| Compound | System | Method | Remark | Result |
|---|---|---|---|---|
| amorphous phase of InGaZnO4 (270 K/ps quench) | O atom (of those within 4 Å) whose 1s level changes most at interstitial H (charge -1) | LAK ΔSCF on r2SCAN geometries | not checked against measurements; a learned potential made the glass; without the cell's charged background, about 0.2 eV higher per unit of positive charge; some sites aren't minima in HSE06; some sites include a lasting rearrangement of the glass; most sites probably have a lower form | mean shift in O 1s core-electron binding energy (ΔCEBE) across the 4 sites whose first coordination shell is 1 In, 1 Ga and 1 Zn, measured from the O average in the defect-free film -0.17 eV; mean shift in O 1s core-electron binding energy (ΔCEBE) across the 4 sites whose first coordination shell is 1 In, 1 Ga and 2 Zn, measured from the O average in the defect-free film -0.36 eV |
| a-SiO2 (4.1 OH/nm²) | O atom (in a molecule with no bond to the surface; bonded to C; accepting 2 H bonds from O) of intact adsorbed tBuCOOH, coverage 0.69 per nm² | HSE06 ΔSCF on r2SCAN+rVV10 geometries | not checked against measurements; one small patch, and a learned potential made the glass; the surface is metastable, as it has a lower form | core-level O 1s binding-energy shift (relative to O bonded to C in gaseous tBuCOOH) 0.25 eV |